DFT results

Q: What does r²SCAN give for Ga11Si36BC36N12 [Cm]?
A: The mean atomic volume is 10.4 Å3/atom.

Task: estimate the r²SCAN result for purple plague (AuAl2) [Fm-3m].
Answer: lowest E_f (antisite pair) 2.13 eV

Task: estimate the r²SCAN+DMFT at 600 K with a fixed double counting, paramagnetic result for Mn6Si2B [P-62m] (double counting: fixed, kelvin: 600).
Answer: Eg (DMFT, paramagnetic) 0.0 eV and largest instantaneous local magnetic moment along one axis from DMFT 2.76 μ_B

Task: estimate the r²SCAN result for Y2Cd [I4/mmm].
Answer: heat of formation -0.25 eV atom⁻¹

Task: estimate the r²SCAN+rVV10 result for the (211) surface of MgZnSn2As4 [I-4].
Answer: surface energy per unit area 0.81 J/m²

Q: What does r²SCAN give for MgNi2Sn2 [Cmcm]?
A: The net magnetization is 0.00 μB per atom.

Task: estimate the r²SCAN result for a neutral O vacancy in La(HCO2)3 [R3m] (O-rich).
Answer: defect formation enthalpy ΔHf 5.40 eV

Q: What does the study of a defect (r²SCAN+rVV10, against HSE06's band edges, with one trapped carrier's self-interaction removed) give for Na on In's site in InAl2As3 [Cc]?
A: The energy of formation of the defect with the Fermi energy at the gap centre, in the growth limit that favours it is 1.71 eV and the formation energy of the defect on its preferred site (Fermi level at midgap, most favourable chemical potentials) is 1.71 eV.